Q: What does ωB97M-V//r2SCAN+rVV10 give for the reaction Ru(tmm)(CO)3 → Ru(tmm)(CO)2* + CO (Ru(tmm)(CO)3 = tricarbonyl(trimethylenemethane)ruthenium) at a full inhibitor layer of (dimethylamino)trimethylsilane (bound by SiMe3(NMe2) + H* → SiC3H9* + C2H7N; 2.8 per nm²) on amorphous SiO2 film surface with an areal OH density of 4.1/nm² (1.45 nm² supercell) (remark: not checked against measurements; from a constrained structure, not a true saddle; one patch of a glass that a learned potential made; the slab has a lower form)?
A: The ΔETS (vs. separated reactants) is 2.32 eV, the surface reaction barrier starting from the adsorbed state is 2.91 eV and the ETS(inhibited) − ETS(uninhibited), each at its best site is 1.48 eV.